{"compound": "La₂YAlO₆", "space_group": "P4/mmm, tetragonal", "method": "BLYP", "remark": "doubtful", "harmonic mean of the directional hole effective masses [mₑ]": 0.701}
{"compound": "La2O3", "space_group": "Pbcn", "method": "LAK", "remark": "doubtful", "harmonic mean of the directional hole effective masses [mₑ]": 1.830}
{"compound": "cubic perovskite RbPbCl₃", "system": "at p = 0.5 GPa", "method": "GGA-PBE", "harmonic mean of the directional hole effective masses [mₑ]": 0.201}
{"compound": "Sc₂Ge₂Te₅", "space_group": "P3̄m1, trigonal", "system": "+0.5% equibiaxial strain in (112̄0)", "method": "rev-vdW-DF2", "remark": "doubtful", "harmonic mean of the directional hole effective masses [mₑ]": 1.212}
{"compound": "HfSiO₄", "space_group": "Fmmm, orthorhombic", "system": "uniaxial strain ε = -0.8% along [010]", "method": "optB88-vdW", "remark": "doubtful", "harmonic mean of the directional hole effective masses [mₑ]": 1.810}
{"compound": "TiGe₂O₆", "space_group": "C2, monoclinic", "system": "uniaxial strain ε = +3% along [001]", "method": "GLLB-SC", "remark": "doubtful", "harmonic mean of the directional hole effective masses [mₑ]": 5.840}
{"compound": "Ga₅Al₃Se₆S₂", "space_group": "P3m1, trigonal", "system": "(0001) biaxial strain, ε_∥ = +2%, ε_⊥ = 0", "method": "PBE+D3(BJ)", "harmonic mean of the directional hole effective masses [mₑ]": 0.326, "strain energy per atom [meV atom⁻¹]": 6.360, "mean in-plane normal stress in the tension-positive convention [GPa]": 2.262}
{"compound": "NaLiTaNbO₆", "space_group": "R3, rhombohedral", "system": "uniaxial strain ε = +1% along [11̄00]", "method": "RPBE", "remark": "doubtful", "harmonic mean of the directional hole effective masses [mₑ]": 3.270}